First-principles data

With DFT-r2SCAN, we obtain for W5Mn [Cmmm] a real part ε1 of the complex permittivity for 633 nm light of -4.2 and an absorptive part ε2 of the complex permittivity for 633 nm light of 27.
Calculations on Ca2AuGe [P4/mmm, #123] with DFT-r2SCAN yield a real part ε1 of the complex permittivity for 633 nm light of -11 and an absorptive part ε2 of the complex permittivity for 633 nm light of 9.2.